compound & symmetry & case & theory & remark & theoretical smallest direct gap [eV] \\
\hline
ordered In$_{0.5}$Ga$_{0.5}$P$_{0.25}$As$_{0.75}$ & Cm & (010) slab, 8.2 Å thick layer & PBEsol & - & 1.147 \\
GeSiCSn & R3m & (11-20) slab, 7.4 Å thick layer & PBEsol & doubtful: the gap is so narrow that the bands may be crossed or inverted & 0.233 \\